First-principles data

Formula & Symmetry & System & Functional & Average displacement of first-nearest-neighbor atoms away from the defect site [Å] & Largest displacement of a host atom [Å] \\
\hline
Au1 Fe1 Sc2 & P4/mmm, #123 & neutral Sc vacancy, 32-atom simulation cell & r²SCAN & -0.026 & 0.340 \\
S1 Sb1 Ti2 & R3m, #160 & neutral Sb vacancy, 52-atom simulation cell & r²SCAN & 0.094 & 0.213 \\
Co1 Fe4 Ni2 Pd1 & Pm, #6 & neutral Ni vacancy (site 4 of 4), 48-atom simulation cell & PBEsol & -0.050 & 0.212 \\
Al2 As1 In4 N5 & Cm, #8 & neutral As-on-In antisite (site 3 of 4), 36-atom simulation cell & r²SCAN & 0.127 & 0.513 \\
Ag2 Ca1 S4 Sn1 & I4̄2m, #121 & neutral S-on-Sn antisite, 32-atom simulation cell & r²SCAN & -0.082 & 0.534 \\
Al1 In2 N3 & P3m1, #156 & neutral In vacancy (site 2 of 4), 36-atom simulation cell & r²SCAN & 0.147 & 0.168 \\
Hf4 S8 Te2 Zr1 & P3m1, #156 & neutral S vacancy (site 4 of 8), 45-atom simulation cell & r2SCAN+D3(BJ) & 0.357 & 0.377 \\
Y2ScGaN & P4/mmm & neutral Ga vacancy, 30-atom cell & r²SCAN & 0.050 & 0.543 \\
Pt5 S1 Se8 Te1 & P3m1, #156 & neutral Pt vacancy (site 5 of 5), 45-atom simulation cell & r2SCAN+D3(BJ) & 0.010 & 0.247 \\
Al1 Ba2 Mg3 & R3̄m, #166 & neutral Ba-on-Mg antisite, 24-atom simulation cell & r²SCAN & 0.237 & 0.348 \\
Au1 Ga2 Rh1 Sr1 & P4/nmm, #129 & neutral Rh-on-Au antisite, 30-atom simulation cell & r²SCAN & -0.125 & 0.128 \\
ordered CdS₀.₅Se₀.₅ & Pmm2, #25 & neutral Se vacancy (site 2 of 2), 24-atom simulation cell & PBEsol & -0.270 & 0.731 \\
Cu5 Ti1 & F4̄3m, #216 & neutral Ti vacancy, 24-atom simulation cell & r²SCAN & 0.024 & 0.081 \\
Ca3 Ge4 Ru4 & I4̄3m, #217 & neutral Ru vacancy, 44-atom simulation cell & r²SCAN & 0.064 & 0.122 \\
cubic GaSb & - & neutral Ga vacancy, 32-atom simulation cell & PBEsol & -0.391 & 0.391 \\
Ge2 O8 Ti1 Zr1 & Cm, #8 & neutral O vacancy (site 1 of 8), 36-atom simulation cell & PBEsol & -0.095 & 0.227 \\
Cd1 Cl5 Cs3 & I4/mcm, #140 & neutral Cd vacancy, 36-atom simulation cell & r²SCAN & -0.419 & 1.010 \\
BaBi4O6Br2 & I4/mmm & neutral Bi vacancy (site 2 of 2), 26-atom cell & r2SCAN+D3(BJ) & 0.451 & 0.639 \\
Al3 Ga4 Sb7 & R3, #146 & neutral Al vacancy, 28-atom simulation cell & r²SCAN & -0.263 & 0.292 \\
Pd1 Ta2 & Fmmm, #69 & neutral Ta vacancy, 27-atom simulation cell & r²SCAN & -0.044 & 0.133 \\
Bi1 Sr4 Te3 & Pm3̄m, #221 & neutral Te-on-Sr antisite (next to 2 Bi and 4 Te), 32-atom simulation cell & r²SCAN & -0.217 & 0.250 \\
Al1 Ir1 Li1 Ta1 & F4̄3m, #216 & neutral Ta-on-Li antisite, 32-atom simulation cell & r²SCAN & 0.045 & 0.052 \\
In1 Mn1 Rh2 & P4/mmm, #123 & neutral Rh-on-In antisite, biaxially strained by -1% in the (001) plane, cell of 32 atoms & PBEsol & -0.024 & 0.107 \\
Br4 Mo1 & C2/m, #12 & neutral Br vacancy (site 2 of 3), 30-atom simulation cell & r2SCAN+rVV10 & 0.225 & 0.261 \\